Relaxed structures from a DFT study of the aqueous cleavage of the Si-O bond of SiF3-OSiH3 (a cluster model of SiO2) by F⁻; 1 further explicit water

They can include metastable forms and fragments. Learned potentials proposed many of the starting structures.

The reactants' complex (4 F, 5 H, 2 O and 2 Si atoms, charge -1, singlet), relaxed in B3LYP-D4 in a continuum of water:
13
pbc="F F F"
F -1.195 -0.268 1.793
Si -0.285 -0.064 0.514
F 0.618 -1.352 0.33
F -1.221 0.091 -0.754
O 0.628 1.211 0.693
Si 1.364 2.692 0.59
F -2.181 -2.742 0.127
O -0.94 -3.151 -1.994
H 0.975 3.322 -0.691
H 0.911 3.51 1.735
H 2.825 2.474 0.646
H -1.434 -2.968 -1.111
H -0.065 -2.754 -1.878

The products' complex (4 F, 5 H, 2 O and 2 Si atoms, charge -1, singlet), relaxed in B3LYP-D4 in a continuum of water:
13
pbc="F F F"
F 2.762 -0.884 -1.841
Si 1.747 0.096 -0.903
F 0.747 1.082 0.029
F 2.987 0.382 0.127
O -1.699 -0.928 0.566
Si -2.105 0.503 1.281
F 1.592 1.13 -2.163
O 0.678 -1.162 -0.664
H -3.443 0.279 1.883
H -1.156 0.888 2.356
H -2.203 1.616 0.303
H -0.818 -1.002 0.116
H 0.911 -2 -1.091

An intermediate (4 F, 5 H, 2 O and 2 Si atoms, charge -1, singlet), relaxed in B3LYP-D4 in a continuum of water:
13
pbc="F F F"
F 1.059 -0.124 2.271
Si 0.605 0.333 0.762
F 2.055 1.205 0.61
F -0.885 -0.458 0.994
O 1.019 -0.661 -0.496
Si 0.289 -1.909 -1.287
F -2.688 2.184 0.431
O -0.268 1.76 0.524
H 1.219 -2.344 -2.356
H 0.033 -3.051 -0.376
H -0.989 -1.48 -1.906
H 0.268 2.551 0.357
H -1.718 1.993 0.473

An intermediate (4 F, 5 H, 2 O and 2 Si atoms, charge -1, singlet), relaxed in B3LYP-D4 in a continuum of water:
13
pbc="F F F"
F 1.781 0.627 -1.484
Si 1.422 0.543 0.177
F 2.685 -0.48 0.37
F 1.133 0.484 1.835
O -0.102 -0.042 -0.138
Si -0.904 -0.375 -1.554
F 1.688 2.154 0.29
O -1.77 -0.625 2.075
H -2.246 -0.859 -1.156
H -0.209 -1.432 -2.324
H -1.049 0.845 -2.383
H -1.115 -0.394 1.384
H -1.313 -0.444 2.909

An intermediate (4 F, 5 H, 2 O and 2 Si atoms, charge -1, singlet), relaxed in B3LYP-D4 in a continuum of water:
13
pbc="F F F"
F 0.718 -0.387 -1.211
Si 0.47 0.136 0.381
F 0.722 -1.446 0.915
F 0.521 0.668 1.982
O -1.224 0.08 0.307
Si -2.282 -0.325 -0.865
F 0.663 1.731 -0.138
O 2.549 0.204 0.473
H -2.188 0.581 -2.042
H -3.653 -0.209 -0.303
H -2.095 -1.721 -1.341
H 2.912 -0.399 1.143
H 2.887 1.087 0.699

An intermediate (4 F, 5 H, 2 O and 2 Si atoms, charge -1, singlet), relaxed in B3LYP-D4 in a continuum of water:
13
pbc="F F F"
F -0.865 1.794 -1.147
Si -0.93 0.149 -0.76
F -1.733 0.539 0.68
F -0.57 -1.38 -0.107
O 0.799 0.609 0.264
Si 1.707 -0.456 1.213
F 0.078 -0.191 -2.067
O -2.336 -0.27 -1.62
H 2.82 0.359 1.752
H 2.232 -1.545 0.367
H 0.875 -0.975 2.315
H -3.139 -0.176 -1.091
H 1.061 1.542 0.2
